Simulation summary

We ran DFT (r2SCAN) on HfAuAl in F-43m and found that its ΔEf is -0.60 eV/atom.

We ran DFT (r2SCAN) on tetragonal KSrTiNbO6 in P4mm, #99 and found that its ΔEf is -3.11 eV/atom.

We ran DFT-PBE on rhombohedral AgAuF8 in R-3, #148 and found that its ΔEf is -0.84 eV/atom.

When Si2O3Cl2 in R-3 is calculated with r²SCAN+D4, the ΔEf is -2.46 eV/atom.

When tetragonal Lu2YMg3 in P4/mmm, #123 is calculated with DFT (r2SCAN), the ΔEf is -0.07 eV/atom.

When monoclinic CI6Cl3 in Cm, #8 is calculated with r²SCAN+D4, the ΔEf is -0.04 eV/atom.

We ran r²SCAN+rVV10 on La4O4Se3 in P-1 and found that its ΔEf is -3.15 eV/atom.

When monoclinic FeReF7 in Cm, #8 is calculated with r²SCAN+U, the ΔEf is -2.34 eV/atom.

We ran DFT-PBE on cubic RbLu2F7 in Fd-3m, #227 and found that its ΔEf is -3.76 eV/atom.

We ran r²SCAN+U on CuNi3MnO5 in Cm and found that its ΔEf is -1.26 eV/atom.

We ran DFT (r2SCAN) on CaMnOsGe2 in I-4m2 and found that its ΔEf is -0.42 eV/atom.

As measured, SrI2 (Pbca) has a formation enthalpy of -135.5 kcal/mol (298 K). We ran r²SCAN+rVV10 on orthorhombic SrI2 in Pnma, #62 and found that its ΔEf is -1.94 eV/atom.